Computed values

With DFT-PBEsol, we obtain for As<sub>i</sub> in wurtzite BeO (q = +3) a distance between As and its nearest Be neighbour of 2.11 Å and a radial force constant of the shortest As–Be pair of 10.1 eV/Å².